DFT results

## O vacancy near the interface of amorphous SiO2 on monolayer MoS2, 2-coordinated site (all Si) in amorphous SiO2, 5.5 Å away from interface 2
HSE06+D3(BJ) results
remark: one site in one model; a metastable level; not converged with the cell's size; this method missed its lab check
ε(+2/+1) − E_VBM (monolayer MoS2): 0.00 eV
depth of the (+2/+1) trap level below the conduction band edge of monolayer MoS2: 2.12 eV
trap energy E_T − E_V for the +2/+1 transition, with respect to the a-SiO2 valence band: 2.74 eV
E_C − E_t (+2/+1, a-SiO2): 4.73 eV

## V_O–2H complex near the a-Al2O3/monolayer MoS2 interface, 1.5 Å into the a-Al2O3 from interface 1
HSE06+D3(BJ) results
remark: one site in one model; one charge is only metastable; includes a wider rearrangement of the stack; the defect moves or rebonds away from this site; this method missed its lab check
ε(+2/0) − E_VBM (monolayer MoS2): 2.16 eV